DFT results

- C$_{20}$H$_{13}$ClS [#2]: r2SCAN+rVV10 single-crystal elastic constant C11 13.7 GPa, single-crystal elastic constant C12 10.0 GPa, single-crystal elastic constant C13 7.9 GPa, single-crystal elastic constant C22 15.3 GPa, single-crystal elastic constant C23 7.3 GPa, single-crystal elastic constant C33 21.8 GPa
- Ir$_{3}$Mg$_{2}$Sn [#65]: r2SCAN meta-GGA single-crystal elastic constant C44 120 GPa, single-crystal elastic constant C55 113 GPa, single-crystal elastic constant C66 75.9 GPa
- C22H34CoN2O20Zn [P-1]: r2SCAN+U+rVV10 single-crystal elastic constant C24 3.0 GPa, single-crystal elastic constant C25 2.8 GPa, single-crystal elastic constant C26 3.9 GPa, single-crystal elastic constant C34 -12.4 GPa, single-crystal elastic constant C35 14.0 GPa, single-crystal elastic constant C36 -2.8 GPa
- C10H18CaO5 [P-1]: r2SCAN+rVV10 single-crystal elastic constant C11 29.0 GPa, single-crystal elastic constant C12 15.3 GPa, single-crystal elastic constant C13 21.3 GPa, single-crystal elastic constant C22 45.7 GPa, single-crystal elastic constant C23 25.9 GPa, single-crystal elastic constant C33 115 GPa
- CuGePd [#12]: r2SCAN meta-GGA single-crystal elastic constant C11 215 GPa, single-crystal elastic constant C12 135 GPa, single-crystal elastic constant C13 90.3 GPa, single-crystal elastic constant C22 131 GPa, single-crystal elastic constant C23 111 GPa, single-crystal elastic constant C33 249 GPa
- HfNb$_{4}$Ta [#12]: r2SCAN meta-GGA single-crystal elastic constant C11 208 GPa, single-crystal elastic constant C12 133 GPa, single-crystal elastic constant C13 141 GPa, single-crystal elastic constant C22 236 GPa, single-crystal elastic constant C23 116 GPa, single-crystal elastic constant C33 218 GPa
- Co$_{6}$CuTi$_{5}$ [#71]: r2SCAN meta-GGA single-crystal elastic constant C11 289 GPa, single-crystal elastic constant C12 117 GPa, single-crystal elastic constant C13 92.4 GPa, single-crystal elastic constant C22 260 GPa, single-crystal elastic constant C23 120 GPa, single-crystal elastic constant C33 281 GPa
- Ba2Au2Bi3 [C2/m]: r2SCAN+rVV10 single-crystal elastic constant C44 25.2 GPa, single-crystal elastic constant C55 18.7 GPa, single-crystal elastic constant C66 30.9 GPa, single-crystal elastic constant C15 0.3 GPa, single-crystal elastic constant C25 -4.0 GPa, single-crystal elastic constant C35 4.4 GPa
- C10H8O3 [P-1]: r2SCAN+rVV10 single-crystal elastic constant C24 5.4 GPa, single-crystal elastic constant C25 -1.7 GPa, single-crystal elastic constant C26 -2.9 GPa, single-crystal elastic constant C34 1.6 GPa, single-crystal elastic constant C35 -3.1 GPa, single-crystal elastic constant C36 -1.1 GPa
- GeN$_{2}$SSc$_{4}$ [#187]: r2SCAN meta-GGA single-crystal elastic constant C11 261 GPa, single-crystal elastic constant C12 71.5 GPa, single-crystal elastic constant C13 77.2 GPa, single-crystal elastic constant C33 274 GPa, single-crystal elastic constant C44 101 GPa
- C$_{7}$H$_{4}$N$_{2}$O$_{2}$Se [#4]: r2SCAN+rVV10 single-crystal elastic constant C44 8.5 GPa, single-crystal elastic constant C55 5.7 GPa, single-crystal elastic constant C66 9.9 GPa, single-crystal elastic constant C15 0.5 GPa, single-crystal elastic constant C25 0.3 GPa, single-crystal elastic constant C35 6.9 GPa
- YV2B6 [P6/mmm]: r2SCAN meta-GGA single-crystal elastic constant C11 547 GPa, single-crystal elastic constant C12 52.8 GPa, single-crystal elastic constant C13 85.2 GPa, single-crystal elastic constant C33 334 GPa, single-crystal elastic constant C44 167 GPa